1. IrNiSi2 (Pmn21, No. 31), (010) slab, 10.5-Å-thick slab: MACE-MPA-0 (machine-learned potential) surface energy 2.07 J/m²
2. marcasite-type FeSe2 (Pnnm), (100) surface, 7.1 Å film: SCAN (remark: doubtful) theoretical band gap 0.00 eV [lab value: bulk FeSe2 (Pnnm): band gap 0.9 eV]
3. ferroelectric lithium tantalate, neutral vacancy on the tantalum sublattice, supercell size: 40 atoms: GGA-PBE mean outward shift of the defect site's first shell of neighbours 0.268 Å, largest shift of a host atom 0.862 Å
4. NbS (P-6m2): GGA-PBEsol density of states within about 0.4 eV of the Fermi level 0.578 states/eV per atom
5. HfTiSi2, (010) film, about 10 Å thick (on the ordered crystal's own axes), with Zr for the outermost Hf: RPBE density of states within about 0.2 eV of the Fermi level 0.608 states/eV per atom, spin polarisation near the Fermi level -7.29 %, largest spin moment on one atom 0.459 μB
6. GeBiSbTe4 (R3m, No. 160), 2D slab, 2 ML: HSE (remark: doubtful: the step to a band edge, which was taken from another method's bands, may not hold here) work function 5.45 eV
7. NaNCO (R3m, No. 160), (11-20) slab, 6.9-Å-thick slab: GGA-PBE (remark: doubtful: it includes the strain energy of another functional's geometry) surface energy 0.27 J/m²
8. PtPd2 (I4/mmm, No. 139), (001) slab, 11.9-Å-thick slab: GGA-PBEsol work function 5.18 eV